Calculated properties

r2SCAN predicts that GaRu$_4$Mn$_2$Ge in R$\bar{3}$m has a density of states at the Fermi level of 0.53 per eV per atom.

r2SCAN gives Co4Ni4Rh in I4/mmm a density of states at the Fermi level of 0.95 per eV per atom.

r2SCAN gives Al$_3$Pt$_4$MgY$_2$ in P$\bar{4}$m2 a density of states at the Fermi level of 0.47 per eV per atom.

r2SCAN predicts that Al$_5$Ru$_6$Fe in Immm has a density of states at the Fermi level of 0.60 per eV per atom.

r2SCAN predicts that Mo$_2$FeB$_2$ (molybdenum iron boride) in P4/mbm has a density of states at the Fermi level of 0.38 per eV per atom.

r2SCAN predicts that FeRh2Cu in Fm-3m has a density of states at the Fermi level of 0.74 per eV per atom.

r2SCAN predicts that Pt$_5$RhNi$_2$ in Pbam has a density of states at the Fermi level of 1.22 per eV per atom.

r2SCAN gives Rh$_2$Ca$_2$Sb in C2/c a density of states at the Fermi level of 0.25 per eV per atom.

r2SCAN gives Ca3Zn7Ga4 in C2/m a density of states at the Fermi level of 0.31 per eV per atom.

r2SCAN gives MgAgGa in I4mm a density of states at the Fermi level of 0.27 per eV per atom.

r2SCAN gives ordered W$_{0.5}$Mo$_{0.5}$Ni$_2$ in Pmmm a density of states at the Fermi level of 0.63 per eV per atom.

r2SCAN gives Cd$_4$Pt$_2$Sr in P4$_2$/mnm a density of states at the Fermi level of 0.32 per eV per atom.